Calculated properties

formula & symmetry & system & measured & method & result \\
\hline
AlBaGe & P-6m2, hexagonal & - & - & RPBE & electronic DOS in a window of about ±0.2 eV centered on the Fermi energy 0.535 states/eV per atom; mean Fermi velocity ⟨v_F⟩ 4.478 10⁵ m/s \\
RuZrN & P4/nmm, tetragonal & on the lattice of ZrWN & - & DFT-PBE & electronic DOS in a window of about ±0.2 eV centered on the Fermi energy 0.793 states/eV per atom; spin polarization near E_F 6.04 %; maximum local spin moment 0.471 Bohr magnetons \\
VTaHfC2 & R3m, rhombohedral & on the lattice of TiTaVC2 & - & DFT-r2SCAN & electronic DOS in a window of about ±0.2 eV centered on the Fermi energy 0.338 states/eV per atom; Drude plasma energy ħω_p averaged over directions 2.678 eV; in-plane Drude plasma frequency 2.779 eV; Drude plasma energy ħω_p along the c axis 2.464 eV; ρ × λ (directional average) 20.50 10⁻¹⁶ Ω m²; resistivity–mean free path product in the basal plane 18.47 10⁻¹⁶ Ω m² \\
PtAl2 & I4/mmm, tetragonal & - & - & DFT (LDA) & electronic DOS in a window of about ±0.2 eV centered on the Fermi energy 0.234 states/eV per atom; mean Fermi velocity ⟨v_F⟩ 9.703 10⁵ m/s \\
1T-PdTe2 & - & - & - & SCAN & electronic DOS in a window of about ±0.2 eV centered on the Fermi energy 0.462 states/eV per atom; mean Fermi velocity ⟨v_F⟩ 6.994 10⁵ m/s \\
Ti2CuGa & P4/mmm & - & - & DFT-PBE & electronic DOS in a window of about ±0.2 eV centered on the Fermi energy 0.917 states/eV per atom \\
Sn3Ag & P-3m1, trigonal & on the lattice of AgIn3 & - & PBE+D3(BJ) & electronic DOS in a window of about ±0.2 eV centered on the Fermi energy 0.510 states/eV per atom \\
hexagonal MoP & - & -0.8% uniaxial strain along [0001] & - & DFT-r2SCAN & electronic DOS in a window of about ±0.2 eV centered on the Fermi energy 0.381 states/eV per atom; mean Fermi velocity ⟨v_F⟩ 6.292 10⁵ m/s; E_strain 1.259 meV atom⁻¹; σ (uniaxial, tension positive) -3.476 GPa \\
Cu2MoTi & Pmmm, orthorhombic & - & - & vdW-DF2 & electronic DOS in a window of about ±0.2 eV centered on the Fermi energy 1.168 states/eV per atom; mean Fermi velocity ⟨v_F⟩ 3.135 10⁵ m/s \\
InZr2N & P63/mmc, hexagonal & - & - & DFT (LDA) & electronic DOS in a window of about ±0.2 eV centered on the Fermi energy 0.416 states/eV per atom \\
MoHfN & P3m1, trigonal & - & - & DFT-PBEsol & electronic DOS in a window of about ±0.2 eV centered on the Fermi energy 0.304 states/eV per atom; mean Fermi velocity ⟨v_F⟩ 5.825 10⁵ m/s; G_VRH 127.6 GPa; modulus of elasticity (Hill average) 325.1 GPa; C11 442.2 GPa; C12 114.1 GPa \\
WGe2Ru & Fm-3m, cubic & - & - & DFT-r2SCAN & electronic DOS in a window of about ±0.2 eV centered on the Fermi energy 1.092 states/eV per atom; mean Fermi velocity ⟨v_F⟩ 3.645 10⁵ m/s \\
WRu2Pt & Fm-3m & - & - & r2SCAN+SOC & electronic DOS in a window of about ±0.2 eV centered on the Fermi energy 1.007 states/eV per atom; mean Fermi velocity ⟨v_F⟩ 3.705 10⁵ m/s \\
Pt & Fm-3m & +1.2% shear strain between [110] and [001] & unstrained Pt (fcc, Fm-3m): plasma energy 5.15 eV (optical) & DFT-r2SCAN & electronic DOS in a window of about ±0.2 eV centered on the Fermi energy 1.735 states/eV per atom; mean Fermi velocity ⟨v_F⟩ 4.293 10⁵ m/s; Drude plasma energy ħω_p averaged over directions 8.841 eV; ρ × λ (directional average) 3.679 10⁻¹⁶ Ω m²; E_strain 0.370 meV atom⁻¹; shear stress σ_s 0.752 GPa \\
AlTaCN & P3m1 & - & - & DFT (LDA) & electronic DOS in a window of about ±0.2 eV centered on the Fermi energy 0.503 states/eV per atom; mean Fermi velocity ⟨v_F⟩ 2.550 10⁵ m/s \\
L12 Pt3Pb & Pm-3m & - & - & DFT (LDA) & electronic DOS in a window of about ±0.2 eV centered on the Fermi energy 0.288 states/eV per atom; mean Fermi velocity ⟨v_F⟩ 3.042 10⁵ m/s; G_VRH 54.22 GPa; modulus of elasticity (Hill average) 150.4 GPa; C11 275.3 GPa; C12 195.5 GPa \\